Computed values

Compound	Symmetry	System	Method	Remark	Result	measured
NdNi2As2	Pnma	-	DFT (PBEsol)	-	density 8.13 g/cm³; states at Fermi level 0.38 per eV per atom	-
ErIr3B2	P6/mmm	interstitial H	r2SCAN meta-GGA	4f moments left out	binding energy of one added H atom -0.59 eV; volume that one added H atom takes up 3.2 Å³; change of the cell's net moment with one H atom added 0.00 μB	-
CsCu4Sb2	P63/mmc	-	r²SCAN+rVV10	-	density 6.82 g/cm³; energy above competing phases 32 meV/atom; cohesive energy 3.43 eV/atom; states at Fermi level 0.25 per eV per atom	-
β-Li2TiO3	-	-	HSE06 hybrid DFT	-	net magnetic moment 0.00 μB/atom	-
BN	P3112	-	r²SCAN+D4	-	formation energy -1.40 eV/atom	BN (hexagonal, P63/mmc): formation enthalpy -60.7 kcal/mol (298 K, combustion calorimetry)
Cs2CaSnCl6	Fm-3m	-	HSE06 hybrid DFT	-	theoretical band gap 4.46 eV	-
La2TeS2	Immm	-	HSE06 hybrid DFT	-	theoretical least direct gap 3.00 eV	-
Ca2LaSiN	P4/mmm	-	r²SCAN+rVV10	-	volume 22.8 Å³/atom	-
CaNiSi2	Cmcm	-	r2SCAN meta-GGA	-	density 3.86 g/cm³; energy above competing phases -12 meV/atom; cohesive energy 4.63 eV/atom; states at Fermi level 0.39 per eV per atom	-
Mn2Cu3Si	P63/mmc	-	r2SCAN meta-GGA	-	net magnetic moment 0.00 μB/atom	-
Sr3La5In8	Pm-3m	-	r²SCAN+rVV10	-	density 6.24 g/cm³; cohesive energy 3.60 eV/atom; states at Fermi level 0.526 per eV per atom	-
dimethylamidogermanium(IV) trichloride at a temperature of 400 °C	-	-	our DFT code (PBE-D3)	-	reaction energy on oxide -0.15 eV; log10 of the selectivity for oxide 1.09; log10 of the exposure that coats the hole, in Pa·s 3.37; log10 of the slower surface's coated share -0.66	-
Si: the Si(001) surface with 3 O and 1 H added, structure abe09b	-	-	r2SCAN meta-GGA	-	energy from the start -0.35 eV	-
Ga in Ge(001) at +4% strain under Br at Δμ = −0.04 eV	-	-	r2SCAN meta-GGA	-	surface energy 0.258 J/m²; clearing potential -0.881 eV; distance to a phase boundary 0.80 eV; segregation energy 0.103 eV	-
SrCa2SnO(001) slab	P4/mmm	-	r2SCAN meta-GGA	-	surface energy 0.92 J/m2	-
1.5 µm Ga2AsP film with a doping density of 1 × 10^15 cm^-3	-	-	VASP (PBE)	-	breakdown voltage 50.6 V; log10 of the tunnelling current at breakdown -9.93 A/cm²; electrons' ionisation threshold 2.55 eV	-
Cs2SnO2(100) slab	P21/m	-	vdW-DF-cx	-	surface energy 0.21 J/m2	-
B19 TiPt	Pmma	-	r2SCAN meta-GGA	-	density 13.07 g/cm³	-
Si, doped with 10^20.7 cm⁻³ B, grown at 900 °C	-	-	VASP (PBEsol with hybrid band edges)	-	log10 of the holes per cm³ 20.68; log10 of the solubility per cm³ 19.36; supersaturation 0.678 eV	-
ZrOSe	P4/nmm	-	optB86b-vdW	-	theoretical band gap 0.60 eV	-
YScGaBr	P3m1	face: (0 0 1)	a learned potential, on slabs that it relaxed and DFT didn't	-	mean surface energy of the equilibrium shape, from slabs that a learned potential relaxed and DFT didn't 0.42 J/m²; share of the equilibrium shape on its main form of face, from slabs that a learned potential relaxed and DFT didn't 40 %; flatness of the equilibrium shape, from slabs that a learned potential relaxed and DFT didn't 1.5; elongation of the equilibrium shape, from slabs that a learned potential relaxed and DFT didn't 1; sphericity of the equilibrium shape, from slabs that a learned potential relaxed and DFT didn't 0.90; share of the equilibrium shape on {001}, from slabs that a learned potential relaxed and DFT didn't 12 %	-
WS2–MoS2 alloy (25% MoS2) doped with Ta to 10^20.62 cm⁻³, grown at 800 °C, anion share 1 and a hydrogen partial pressure of 10^−4 bar, with a post-growth anneal at 675 °C	-	-	our DFT code (r²SCAN)	hydrogen from H2 or its compound with the anion, whichever gives it the lower chemical potential; in holes, at the solubility limit	log10 of the doping limit per cm³ 20.34	-
TlCaI3	Cmcm	(021) surface	r²SCAN+rVV10	-	surface energy 0.26 J/m2	-
Tl2SeO3	P-3m1	-	r²SCAN+rVV10	-	formation energy -0.89 eV/atom	-